First-principles data

compound  case  functional  remark  result
dried amorphous SiO2 substrate with exposed, strained silicon sites and 1.4 × 10¹⁴ free OH groups per cm²  Si atom (in H5Si2; bonded to 3 H and Si) of reacted Si2H6 (split into H5Si2 (on O) and H (on Si)), coverage = 0.69/nm2  HSE06 ΔSCF on r2SCAN+rVV10 geometries  not checked against measurements; one small patch, and a learned potential made the glass; the surface is metastable, as it has a lower form; other products may be lower  Si 2p3/2 core-level shift with respect to Si bound to 3 H and another Si in gaseous Si2H6 -0.75 eV
bare Mo(110)  Si atom (bonded to C and 3 Cl) of intact adsorbed Si(nPr)Cl3, coverage 0.89 per nm²  PBEsol ΔSCF on r2SCAN+rVV10 geometries  not checked against measurements; at best metastable, as a reacted form is lower  core-level Si 2p3/2 binding-energy shift (relative to Si bonded to C and 3 Cl in gaseous Si(nPr)Cl3, after adding the adsorbate-free surface's work function) -1.37 eV
(111)-oriented CoSi2 with a bare surface ending in the atomic planes Si, Co, Si  Si atom (in SiH3; bonded to 3 H, and to Co of the surface) of reacted Si2H6 (split into SiH3 (on Co) and SiH3 (on Co and Si)), coverage = 0.91/nm2  RPBE ΔSCF on r2SCAN+rVV10 geometries  not checked against measurements; other products may be lower  vacuum-referenced Si 2p3/2 binding-energy shift (work function of the adsorbate-free surface added) vs. gas-phase Si2H6 (Si bonded to 3 H and Si) -2.19 eV
amorphous HfO2 with 6.7 OH groups/nm²  Si atom (bonded to 2 N and 2 C) of intact adsorbed SiMe2(NMe2)2, coverage = 0.84/nm2  r2SCAN ΔSCF on r2SCAN+rVV10 geometries  not checked against measurements; one small patch, and a learned potential made the glass  Si 2p3/2 binding energy shift with respect to Si bound to 2 N and 2 C in gas-phase bis(dimethylamino)dimethylsilane -0.37 eV; initial-state part of the Si 2p3/2 shift (relative to Si bonded to 2 N and 2 C in gaseous SiMe2(NMe2)2) 0.61 eV; final-state (screening) part of the Si 2p3/2 shift (relative to Si bonded to 2 N and 2 C in gaseous SiMe2(NMe2)2) -0.98 eV
clean (100)-oriented TiN surface  Si atom (bonded to 3 H and N, and to N of the surface) of intact adsorbed trisilylamine, coverage = 0.86/nm2  RPBE ΔSCF on r2SCAN+rVV10 geometries  not checked against measurements; at best metastable, as a reacted form is lower  shift in Si 2p3/2 binding energy from that of Si bonded to 3 H and N in SiH3(NSi2H6) vapor, after adding the surface's pre-adsorption work function -2.75 eV
(2×2)-O_hcp/Ru(0001) at θ_O = 0.25  Si atom (in C3H9Si; bonded to 3 C, and to O of the surface) of the adsorbed product of the step SiMe3(NMe2) → SiMe3* + NMe2*, coverage = 0.99/nm2  PBEsol ΔSCF on r2SCAN+rVV10 geometries  not checked against measurements; the product may have lower forms  core-level Si 2p3/2 binding-energy shift (relative to Si bonded to N and 3 C in gaseous SiMe3(NMe2), after adding the adsorbate-free surface's work function) 0.11 eV
p(2×2) asymmetric-dimer reconstruction of clean Si(100)  Si atom (in C3H9Si; bonded to 3 C, and to Si of the surface) of reacted SiMe3F (split into C3H9Si (on Si) and F (on Si)), coverage = 0.85/nm2  HSE06 ΔSCF on r2SCAN+rVV10 geometries  not checked against measurements; other products may be lower  core-level Si 2p3/2 binding-energy shift (relative to Si bonded to F and 3 C in gaseous SiMe3F) -2.26 eV
hydroxylated α-Al2O3(0001) slab carrying 15.3 bridging OH groups per square nanometer of surface  Si atom (bonded to 3 Cl and Si, and to O of the surface) of intact adsorbed Si2Cl6, coverage = 0.73/nm2  PBEsol ΔSCF on r2SCAN+rVV10 geometries  not checked against measurements; partly dissociated, with a bond stretched by over 18%; a bond of the surface opens  Si 2p3/2 core-level shift with respect to Si bound to 3 Cl and another Si in gaseous Si2Cl6 -2.94 eV